Calculated properties

dissociation of adsorbed HCOOH into adsorbed COOH and H on (CH3)3CN-precovered Mo(110) (1.7 (CH3)3CN per nm²), in-plane cell area 1.75 nm² | rev-vdW-DF2 (remark: this method missed its lab check on clean surfaces' barriers; any barrier to entering the layer is left out) | apparent activation energy relative to the gas-phase reactant -1.38 eV
reaction Si3H8* → SiH3SiH2* + SiH3* on Si-terminated PtSi(011) (axes b < a < c) precovered with 6.3 Cl per nm², in-plane cell area 1.58 nm² | RPBE//rev-vdW-DF2 | apparent activation energy relative to the gas-phase reactant 3.15 eV
the reaction MoO2Cl2* → MoO2Cl* + Cl* on Si-terminated Mo3Si(110) precovered with 14.8 H per nm², 1.35 nm² cell | rev-vdW-DF2 (remark: this method missed its lab check on clean surfaces' barriers; the layer rearranges into a higher form than its reference, and a lower one may exist) | apparent activation energy relative to the gas-phase reactant -1.86 eV | transition-state energy relative to that on the clean surface, both referenced to the gas phase 0.81 eV
reaction Rh(acac)(cod)* → Rh(acac)* + cod* on Rh(211) precovered with 7.9 NH per nm², 1.78 nm² cell, acac: acetylacetonate, cod: 1,5-cyclooctadiene | RPBE//rev-vdW-DF2 (remark: the surface itself rearranges; the path may rise further; only an estimate, as no saddle converged) | apparent activation energy relative to the gas-phase reactant 2.55 eV
the reaction SiH(CH3)3* → SiH(CH3)2* + CH3* on Ir(111) precovered with 2.5 Me-amd per nm², 1.61 nm² cell, Me-amd: N,N'-dimethylacetamidinate | RPBE//rev-vdW-DF2 | apparent activation energy relative to the gas-phase reactant 3.41 eV
H2O* → OH* + H* on Ru(0001) with 1.3 2,4-dimethylpentadienyl ligands per nm² preadsorbed, 1.59 nm² cell, dmpd: 2,4-dimethylpentadienyl | RPBE//rev-vdW-DF2 (remark: any barrier to entering the layer is left out) | apparent activation energy relative to the gas-phase reactant 0.66 eV
reaction SiH3N(CH3)2* → N(CH3)2* + SiH3* on Ru/Si-terminated CsCl-type RuSi(110) precovered with 12.3 F per nm², in-plane cell area 0.97 nm² | RPBE//rev-vdW-DF2 (remark: the layer has a lower arrangement that the search missed; the surface itself rearranges; counts from the reactant's rearranged layer; the top may be too high, as its layer is in a higher form than the reactant's; may include a further rebuilding of the surface; only an estimate, as no saddle converged) | apparent activation energy relative to the gas-phase reactant 6.70 eV | transition-state energy relative to that on the clean surface, both referenced to the gas phase 6.48 eV
O loss from WO2Cl2* to give WOCl2* and O* on the Si-terminated (112) facet of tetragonal-phase WSi2 already carrying 7.2 H adatoms per nm², in-plane cell area 1.24 nm² | r²SCAN+rVV10//rev-vdW-DF2 (remark: the same calculation in rev-vdW-DF2 missed its lab check on clean surfaces' barriers) | apparent activation energy relative to the gas-phase reactant -2.14 eV | transition-state energy relative to that on the clean surface, both referenced to the gas phase 0.02 eV
cyclo[CH2CH2CH2CH2CH2](ads) → cyclo[CH2CH2CH2CH2CH](ads) + H(ads) over Al/Cu-terminated θ-CuAl2(101) | RPBE//rev-vdW-DF2 | apparent activation energy relative to the gas-phase reactant 1.88 eV
the reaction Ni(EtCp)2* → Ni(cyclo[C(CHCH3)CHCHCHCH])(EtCp)* + H* on Ni/Si-terminated NiSi(111) precovered with 5.2 Cl per nm², 1.54 nm² cell | rev-vdW-DF2 (remark: this method missed its lab check on clean surfaces' barriers; the layer rearranges into a higher form than its reference, and a lower one may exist; the search may have missed a lower arrangement of the layer; any barrier to entering the layer is left out) | apparent activation energy relative to the gas-phase reactant -0.58 eV
the reaction Si3H8* → SiH3SiH2SiH2* + H* on Si-terminated NbSi2(10-12) precovered with 7.8 CH3O per nm², 1.53 nm² cell | RPBE//rev-vdW-DF2 (remark: the barrier may be too high, as the path starts above the reactants' lowest state; the surface itself rearranges; the layer rearranges into a higher form than its reference, and a lower one may exist) | apparent activation energy relative to the gas-phase reactant 2.99 eV
the reaction SiH3N(CH3)2* → SiH2N(CH3)2* + H* on Si-terminated IrSi(011) (axes b < a < c) precovered with 3.8 PF3 per nm², 1.57 nm² cell | r²SCAN+rVV10//rev-vdW-DF2 (remark: the same calculation in rev-vdW-DF2 missed its lab check on clean surfaces' barriers; the layer rearranges into a higher form than its reference, and a lower one may exist; any barrier to entering the layer is left out) | apparent activation energy relative to the gas-phase reactant -0.48 eV
Ti(CH3)Cl3* → TiCl3* + CH3* on C54-TiSi2(111) (Si-terminated) with 10.3 Cl/nm² preadsorbed, in-plane cell area 1.36 nm² | RPBE//rev-vdW-DF2 (remark: the layer has a lower arrangement that the search missed; the surface itself rearranges; counts from the reactant's rearranged layer; may include a further rebuilding of the surface) | apparent activation energy relative to the gas-phase reactant 1.52 eV
reaction Cu(P(CH3)3)(Cp)* → Cu(Cp)* + P(CH3)3* on Cu(111) | RPBE//rev-vdW-DF2 | apparent activation energy relative to the gas-phase reactant 0.63 eV
AlI3* → AlI2* + I* on Al-precovered Al/Sc-terminated Al3Sc(111) (16.4 Al/nm²), in-plane cell area 1.16 nm² | optB88-vdW//rev-vdW-DF2 (remark: the same calculation in rev-vdW-DF2 missed its lab check on clean surfaces' barriers; the surface itself rearranges; counts from the reactant's rearranged layer; the top lies below the separated reactants or products) | apparent activation energy relative to the gas-phase reactant -2.39 eV | transition-state energy relative to that on the clean surface, both referenced to the gas phase -0.04 eV
reaction AlH3(N(CH3)3)* → AlH2(N(CH3)3)* + H* on Al/Ir-terminated IrAl(110) precovered with 3.9 Al per nm², in-plane cell area 1.02 nm² | rev-vdW-DF2 (remark: this method missed its lab check on clean surfaces' barriers; the barrier may be far too high, as the path may not begin at the reactant's lowest pose; the saddle has no imaginary mode on a rigid slab; an earlier saddle may be higher) | apparent activation energy relative to the gas-phase reactant -1.66 eV | transition-state energy relative to that on the clean surface, both referenced to the gas phase 1.84 eV